According to LAK on r2SCAN geometries, an O atom (bonded to 2 Ga and 2 Zn; 3.09 Å from the defect) at an O vacancy holding one H (charge +1; as H on metal; the missing O was bonded to 2 In, 1 Ga and 1 Zn; nearest metals In at 2.0 Å, Zn at 2.2 Å, In at 2.8 Å, Ga at 3.3 Å and Ga at 3.5 Å) in a-InGaZnO₄ (cooling rate 270 K/ps) (remark: such values missed their lab check; a learned potential made the glass; includes a lasting rearrangement of the glass) has a quadrupole coupling C_Q of ¹⁷O of 3.21 MHz.